an O vacancy with added F near the interface of monoclinic HfO2(001) on amorphous SiO2, 2.0 Å into the amorphous SiO2 from interface 1 by r2SCAN (remark: one site in one model; a metastable level in HSE06; the passivant doesn't stay bonded at the defect; the same calculation in HSE06 missed its lab check) → defect level (0/-1) measured from the valence band edge of monoclinic HfO2 3.25 eV